Calculated properties

Compound	Symmetry	Case	Functional	Remark	Result
scandium orthoaluminate perovskite	Pnma, no. 62	point defect Ta_Al, on 1 of 8 sublattice sites	optB88-vdW	-	net spin moment of the cell 2 μB
HfZrTiS6	P3m1, no. 156	point defect Sb_S (site 6 of 6), on 1 of 24 sublattice sites	r²SCAN+rVV10	doubtful: the moment doesn't fit the electron count, so bands are partly filled on this k-mesh	net spin moment of the cell 0.556 μB; largest spin moment on one atom 0.142 μB